Simulation summary

Calculations on gaseous Mn(CO)5⁻ (singlet, anion of: pentacarbonylmanganese) with ωB97X-D3(BJ) yield a Hirshfeld charge on the Mn atom of -0.17 e, a least positive Hirshfeld charge on one carbonyl ligand of -0.19 e and a most positive Hirshfeld charge on one carbonyl ligand of -0.12 e.
With ωB97X-D3(BJ), we obtain for gaseous MnOBr2⁻ (quintet, anion of: dibromooxomanganese) a Hirshfeld charge on the Mn atom of 0.26 e, a Hirshfeld charge on the O atom of -0.41 e, a Hirshfeld charge on each Br atom of -0.42 e, a Hirshfeld spin population on the Mn atom of 4.35, a Hirshfeld spin population on the O atom of -0.57 and a Hirshfeld spin population on each Br atom of 0.11.
Calculations on gaseous Mn(OH)⁻ (sextet, anion of: hydroxomanganese) with ωB97X-D3(BJ) yield a Hirshfeld charge on the Mn atom of -0.56 e, a Hirshfeld charge on the hydroxo ligand of -0.44 e, a Hirshfeld spin population on the Mn atom of 4.90 and a Hirshfeld spin population on the hydroxo ligand of 0.10.
Calculations on gaseous MnH(CO)2 (name: dicarbonylhydridomanganese) with ωB97X-D3(BJ) (remark: a ground state's spin is unsure) yield a Hirshfeld charge on the Mn atom of 0.19 e, a Hirshfeld charge on the H atom of -0.20 e, a Hirshfeld charge on each carbonyl ligand of 0.01 e, a Hirshfeld spin population on the Mn atom of 4.12, a Hirshfeld spin population on the H atom of 0.02 and a Hirshfeld spin population on each carbonyl ligand of -0.07.
With ωB97X-D3(BJ), we obtain for gaseous MnI(CO) (name: carbonyliodomanganese) a Hirshfeld charge on the Mn atom of 0.34 e, a Hirshfeld charge on the I atom of -0.27 e, a Hirshfeld charge on the carbonyl ligand of -0.07 e, a Hirshfeld spin population on the Mn atom of 4.18, a Hirshfeld spin population on the I atom of 0.07 and a Hirshfeld spin population on the carbonyl ligand of -0.26.
Calculations on gaseous Mn(O2CH)2 (name: bis(formato)manganese) with ωB97X-D3(BJ) yield a Hirshfeld charge on the Mn atom of 0.62 e, a Hirshfeld charge on each formato ligand of -0.31 e, a Hirshfeld spin population on the Mn atom of 4.70 and a Hirshfeld spin population on each formato ligand of 0.15.
Calculations on gaseous Mn(CO)2⁺ (quintet, cation of: dicarbonylmanganese) with ωB97X-D3(BJ) yield a Hirshfeld charge on the Mn atom of 0.56 e, a Hirshfeld charge on each carbonyl ligand of 0.22 e, a Hirshfeld spin population on the Mn atom of 3.97 and a Hirshfeld spin population on each carbonyl ligand of 0.02.
Calculations on gaseous MnBr3 (name: manganese tribromide) with ωB97X-D3(BJ) yield a Hirshfeld charge on the Mn atom of 0.38 e, a least positive Hirshfeld charge on one Br atom of -0.14 e, a most positive Hirshfeld charge on one Br atom of -0.09 e, a Hirshfeld spin population on the Mn atom of 3.97, a lowest Hirshfeld spin population on one Br atom of -0.04 and a highest Hirshfeld spin population on one Br atom of 0.04.